InZnPTe (R3m) by a search for surface states (r2SCAN+rVV10) -> calculated surface band gap 0.91 eV